According to r²SCAN on HSE06 geometries, Ga on Al's site next to Mg on Al's site in wurtzite AlN (space group P63mc) (charge 0, spin 1/2, about Cs symmetry, nucleus: Al with 4 N at 1.87 to 1.90 Å, 1.9 Å from the atom with the most spin, mean of 2 alike) (remark: the isotropic part lacks core polarization) has an isotropic ²⁷Al hyperfine coupling a of -22.6 MHz and an axial ²⁷Al hyperfine coupling b (A∥ = a + 2b) of 0.67 MHz. At the DD-PBE0 on HSE06 geometries level, a Rh_i center in alpha-aluminum(III) oxide (charge +1, spin 1, about S6 symmetry, nucleus: Al with 6 O at 1.85 to 1.97 Å, 6.61 Å from the atom with the most spin, mean of 6 alike) (remark: the isotropic part lacks core polarization) shows an isotropic ²⁷Al hyperfine coupling a of 0.38 MHz and an axial ²⁷Al hyperfine coupling b (A∥ = a + 2b) of 0.10 MHz.